crystal  case  theory  remark  energy of reaction (final minus initial state) [eV]
a Si dangling bond (backed by two C and one N) near the interface of nitrided SiO2 on 4H-SiC(11-20)  0.6 Å into the 4H-SiC from interface 1, total charge -1, reaction: Si-H + H in a bond of the channel → bare Si + H2  HISS  one path at one site in one model; the same calculation in HSE06 missed its lab check  -1.31
V_O near the SiO2/Si(001) interface  0.0 Å into the Si from interface 1, total charge +1, reaction: Si-H-Si → Si-Si + H on a nearby anion  r²SCAN  one path at one site in one model; not checked against measurements  0.42